DFT results

When Os dissolved in iridium monosilicide (No. 62) (rich limits from the elemental reference phases or the onset of spontaneous vacancy formation, neglecting secondary compound phases) is calculated with DFT-r2SCAN (remark: this method missed its lab check; this route is in doubt), the activation energy for Ir-vacancy-mediated diffusion at equilibrium under Ir-rich conditions, referenced to the most stable site is 4.84 eV and the equilibrium activation energy Q for diffusion via Ir vacancies in the Si-rich limit, measured from its lowest-energy site is 3.38 eV. When Cr dissolved in iridium oxide (No. 136) (rich limits from the elemental reference phases or the onset of spontaneous vacancy formation, neglecting secondary compound phases) is calculated with optB86b-vdW on r2SCAN geometries (remark: the same calculation in r2SCAN missed its lab check), the activation energy for Ir-vacancy-mediated diffusion at equilibrium under Ir-rich conditions, referenced to the most stable site is 7.30 eV and the equilibrium activation energy Q for diffusion via Ir vacancies in the O-rich limit, measured from its lowest-energy site is 4.46 eV.